crystal	space group	theory	E<sub>f</sub> [eV per atom]
Ca<sub>2</sub>CdZn<sub>3</sub>Te<sub>6</sub>	#156	DFT (LDA)	-0.7